With r²SCAN, we obtain for 119Sn Mössbauer spectroscopy of Rh₅SnB₂ (Immm, orthorhombic) a Sn isomer shift relative to CaSnO₃ or SnO₂ of 1.53 mm/s, an electric quadrupole splitting at the tin nucleus of -1.03 mm/s, a principal EFG component Vzz at the Sn site of 12.4 ×10²¹ V/m² and an EFG asymmetry parameter η at the Sn site of 0.10.
With r2SCAN+rVV10, we obtain for Sr₄BiSbO (I4mm, tetragonal) an energy above the convex hull of 0.0 meV per atom, a cohesion energy of 4.07 eV atom⁻¹, a theoretical density of 5.36 g/cm^3 and an energy of formation including the spin-orbit interaction of -1.783 eV atom⁻¹.
With r²SCAN, we obtain for SrCaInSn (F4̄3m, cubic) a spectral reflectance R(λ) at 450 nm of 49 %, a spectral reflectance R(λ) at 550 nm of 57 %, a spectral reflectance R(λ) at 633 nm of 64 % and a spectral reflectance R(λ) at 650 nm of 66 %.
Calculations on Sr₂GeAs₂ (P2₁/c, monoclinic) with r2SCAN+rVV10 yield a me* of 0.49 m0.
With r²SCAN, we obtain for Sc₂MgZn₃ (P3̄m1, trigonal) a Re εr at 633 nm wavelength of 0.46 and an ε2 at 633 nm of 14.
Calculations on La₂MgZnSe₅ (Cmc2₁, orthorhombic) with r²SCAN yield a principal EFG component Vzz at the Mg site of -0.50 ×10²¹ V/m², an EFG asymmetry parameter η at the Mg site of 0.64, a modulus of the magnesium nuclear quadrupole coupling e²Qq/h of 2.40 MHz, a highest ν_NQR(Mg) of 0.673 MHz, a principal EFG component Vzz at the Zn site of 5.07 ×10²¹ V/m² and an EFG asymmetry parameter η at the Zn site of 0.11.
With r²SCAN, we obtain for LiBaLaTeO₆ (F4̄3m, cubic) an average net Bader charge per Li atom of 0.91 e, an average net Bader charge per Ba atom of 1.58 e, an average net Bader charge per La atom of 2.22 e, an average net Bader charge per Te atom of 3.40 e and an average net Bader charge per O atom of -1.35 e.
Calculations on SrPt(PO₄)₂ (C2/m, monoclinic) with r²SCAN yield a valence-band separation Ev1 − Ev2 of 0.66 eV.
With r²SCAN, we obtain for Li₂HfPd₂ (I4/mmm, tetragonal) a spectral reflectance R(λ) at 450 nm of 34 %, a spectral reflectance R(λ) at 550 nm of 53 %, a spectral reflectance R(λ) at 633 nm of 58 % and a spectral reflectance R(λ) at 650 nm of 59 %.
Calculations on MgGa₂SiN₄ (I4̄2m, tetragonal) with r²SCAN yield a second-order elastic constant C11 of 300 GPa, a second-order elastic constant C12 of 133 GPa, a second-order elastic constant C13 of 158 GPa, a second-order elastic constant C33 of 250 GPa, a second-order elastic constant C44 of 169 GPa and a second-order elastic constant C66 of 146 GPa.
With r²SCAN, we obtain for TaVAl₂ (P4/mmm, tetragonal) a mean Ta Bader volume of 21.4 Å3, a mean V Bader volume of 12.7 Å3 and a mean Al Bader volume of 13.8 Å3.
Calculations on Fe3Rh4In (P4/mmm) with r²SCAN yield an average net Bader charge per Fe atom of 0.69 e, an average net Bader charge per Rh atom of -0.67 e and an average net Bader charge per In atom of 0.62 e.
With r²SCAN, we obtain for Co₃Pt₁₂Zn (P4/mmm, tetragonal) a number of electrons in occupied 3d states per Co atom of 7.5, an occupied Co 3d band center relative to the Fermi level of -2.78 eV, a number of electrons in occupied 5d states per Pt atom of 9.0, an occupied Pt 5d band center relative to the Fermi level of -3.57 eV, a number of electrons in occupied 3d states per Zn atom of 10 and an occupied Zn 3d band center relative to the Fermi level of -7.24 eV.
Calculations on Y3Ag2Ga9 (Immm) with r²SCAN yield a number of electrons in occupied 4p states per Ga atom of 2.2 and an occupied Ga 4p band center relative to the Fermi level of -3.70 eV.
Calculations on Ni₂Fe₃Nb(PO₄)₆ (R3, rhombohedral) with HSE yield a computed VBM–CBM gap of 4.05 eV.
Calculations on Mg₃Ru₂IrSn₃ (P6̄2m, hexagonal) with r²SCAN yield a second-order elastic constant C11 of 219 GPa, a second-order elastic constant C12 of 97.7 GPa, a second-order elastic constant C13 of 78.0 GPa, a second-order elastic constant C33 of 171 GPa and a second-order elastic constant C44 of 45.2 GPa.
With r2SCAN+rVV10, we obtain for TlZnSbCl₆ (P312, trigonal) a principal EFG component Vzz at the Tl site of -3.54 ×10²¹ V/m², an EFG asymmetry parameter η at the Tl site of 0.00, a principal EFG component Vzz at the Zn site of -0.29 ×10²¹ V/m², an EFG asymmetry parameter η at the Zn site of 0.00, a modulus of the zinc nuclear quadrupole coupling e²Qq/h of 0.869 MHz and a highest ν_NQR(Zn) of 0.261 MHz.
With r²SCAN, we obtain for Sc3NbO (Pm-3m) a V/N of 17.4 Å³/atom.
Calculations on MnNbO₄ (C2/m, monoclinic) with r2SCAN+SOC yield a magnetocrystalline anisotropy constant of 1.27 MJ/m³ and an E_MAE of 0.61 meV per magnetic atom.
With r²SCAN, we obtain for Ca₅Au₂Ga (I4/mcm, tetragonal) a mean Ca Bader volume of 16.9 Å3, a mean Au Bader volume of 40.5 Å3 and a mean Ga Bader volume of 60.5 Å3.
Calculations on U3O8(OH)2 (P-1) with r²SCAN yield a shear modulus μ of 26.8 GPa, an E-modulus of 69.7 GPa, a Poisson's ratio σ of 0.30, a theoretical density of 6.72 g/cm^3, an inverse volume compressibility of 52.3 GPa and a universal anisotropic index of 3.2.
Calculations on Ca₂FeNi₃Ge₄ (P4̄m2, tetragonal) with r²SCAN yield a worst-axis resistivity scaling figure of merit ρ0 × λ of 52.6 ×10⁻¹⁶ Ω m².
With r²SCAN, we obtain for Ti₃BiH (Pm3̄m, cubic) a Ti 3d contribution to N(EF) in states per eV per Ti atom of 0.96, a Bi 6s contribution to N(EF) in states per eV per Bi atom of 0.005, a Bi 6p contribution to N(EF) in states per eV per Bi atom of 0.037 and a H 1s contribution to N(EF) in states per eV per H atom of 0.003.
Calculations on Os2Ge3 (Pbcn) with HSE yield a computed Eg (direct) of 1.28 eV, a computed electronic band gap Eg with SOC included of 1.18 eV and a computed lowest direct energy gap with spin–orbit effects of 1.18 eV.